Simulation summary

Q: What does r2SCAN+rVV10 give for white tin (Sn)?
A: The net spin moment is 0.0 μB per atom.

Q: What does r2SCAN+rVV10 give for thortveitite-type Ca2As2O7 (space group C2/m)?
A: The V/N is 14 Å^3/atom.

Q: What does r2SCAN give for the (21-31) surface of La6TcO12 (space group R-3)?
A: The ionization potential is 4.2 eV.

Q: What does perturbation theory (r2SCAN) give for Cs3Bi7Se12 (space group Cm)?
A: The clamped-ion permittivity ε_∞ used for AMSET transport calculations is 10.0.

Task: estimate the r2SCAN result for Y4Ga4O11 (space group P1).
Answer: ion-clamped dielectric constant (r²SCAN) 4.94

Q: What does r2SCAN+rVV10 give for NaBaTeF (space group P4/nmm)?
A: The net spin moment is 0.0 μB per atom.

Task: estimate the r2SCAN+rVV10 result for ZnInGaTeS3 (space group P2/m).
Answer: mass density 4.69 g cm⁻³ and energy of cohesion 3.47 eV atom⁻¹

Task: estimate the Boltzmann equation in r2SCAN result for CaSc2O4 (space group Pnma).
Answer: wave-like tunneling fraction of the lattice thermal conductivity at 300 K from the Boltzmann transport equation with r2SCAN 9.73 %, max-to-min anisotropy ratio of the phonon thermal conductivity at 300 K from r²SCAN BTE calculations 2.41, 300 K lattice thermal conductivity (LTC) in the lowest-κ direction from r2SCAN Boltzmann transport calculations 4.74 W/m-K, ⟨Γ/ω⟩ (phonon BTE, r2SCAN, 300 K) 1.83 % and isotropic average of the lattice thermal conductivity tensor at 300 K (Boltzmann transport, r2SCAN meta-GGA) 7.01 W/m-K

Task: estimate the HSE06 result for scheelite-type PrAsO4 (remark: 4f levels left out).
Answer: theoretical VBM–CBM gap 6.2 eV

Q: What does linear response in r2SCAN give for Ti2CN (space group R-3m) (spin-orbit: if heavy)?
A: The dimensionless e-ph coupling constant is 0.46.

Q: What does r2SCAN give for Ca3La3(BO3)5 (space group P63mc)?
A: The net spin moment is 0.0 μB per atom.

Q: What does PBEsol give for YNi2B2C (space group I4/mmm) (wavelength: 633, thickness: 10)?
A: The b* value is -3, the C*_ab is 3, the fraction of incident solar radiation absorbed by a flat surface is 44 %, the visible light transmission (VLT) at 10 nm film thickness is 23 %, the width of the photon-energy interval showing hyperbolic behaviour is 0.00 eV and the absolute reflectance anisotropy between polarizations at 633 nm is 5 points.

Q: What does r2SCAN give for SrIn2As2 (space group P63/mmc) (remark: without scattering by electrons)?
A: The lattice contribution to the thermal conductivity along a at 300 K (Boltzmann transport, r2SCAN functional) is 5.54 W/m-K, the κ_lat,b (300 K, BTE, r2SCAN) is 5.54 W/m-K, the r2SCAN BTE lattice thermal conductivity along c at 300 K is 4.06 W/m-K, the isotopically pure average lattice thermal conductivity at 300 K (r2SCAN, BTE) is 5.06 W/m-K and the κ_L along the highest-κ direction at 300 K (r2SCAN, BTE) is 5.54 W/m-K.

Q: What does phonons alone in r2SCAN, at 300 K give for HoPt (space group Pnma)?
A: The electron λ_mfp (300 K, r2SCAN) is 8.4 nm.

Q: What does AMSET without the carriers' screening of phonons (r2SCAN's bands fitted to HSE06's, with spin-orbit coupling) give for Ga2GeS (space group I-42d)?
A: The n-type Seebeck coefficient S (10¹⁹ cm⁻³, 600 K, AMSET) is -147 μV/K, the Fröhlich scattering rate for electrons in the pristine material at 600 K is 23.3 per ps and the relative contribution of polar optical phonons to electron scattering in the pure crystal at 600 K is 90 %.

Task: estimate the HSE06, with r2SCAN's spin-orbit correction result for RbCeCuSe3 (space group Cmcm).
Answer: theoretical band gap energy E_g of the photodiode material 1.55 eV

Task: estimate the r2SCAN result for LiTiO2 (space group I41/amd).
Answer: formation energy per atom -2.9 eV atom⁻¹

Q: What does r2SCAN+rVV10 give for Ti4O5 (space group I4/m)?
A: The formation energy per atom is -3.0 eV atom⁻¹.

Task: estimate the AMSET without the carriers' screening of phonons (r2SCAN's bands fitted to HSE06's, with spin-orbit coupling) result for Al2SiTe (space group I-42d).
Answer: AMSET electron drift mobility at T = 600 K 81 cm²/(V s), n-type PF_max at 600 K calculated with AMSET 28.5 μW/(cm K²), n-type Seebeck coefficient S (10¹⁹ cm⁻³, 600 K, AMSET) -380 μV/K, zT_max (n-type, 600 K, assumed κ_lat) 0.98, AMSET electron mobility along the second-best axis at 600 K 93 cm²/(V s) and Fröhlich scattering rate for electrons in the pristine material at 600 K 44.0 per ps

Q: What does r2SCAN+rVV10 give for CuBeGaSe3 (space group I-42d)?
A: The net spin moment is 0.0 μB per atom.

Task: estimate the r2SCAN+rVV10 result for the (01-18) surface of PbSnO3 (space group R-3).
Answer: γ_surf 0.3 J m-2

Task: estimate the r2SCAN result for Nd5Se7 (space group C2/m).
Answer: lowest of the three principal plasma energies 0.90 eV, middle principal plasma frequency normalised by the highest 0.43, fraction of incident solar radiation absorbed by a flat surface 76 %, visible light transmission (VLT) at 10 nm film thickness 83 %, LSPR quality factor −ε′/ε″ (λ = 633 nm) 0.00 and 633 nm reflectivity 18 %

Q: What does r2SCAN, with HSE06's ε∞ give for Nd3FeO6 (space group Cmc21)?
A: The highest Γ-point phonon frequency including LO–TO splitting is 655 cm-1 and the static birefringence Δn(0) is 0.085.

Task: estimate the strained cells' stresses (r2SCAN) result for InGa2Te3 (space group C2/m).
Answer: AMSET input longitudinal modulus 27 GPa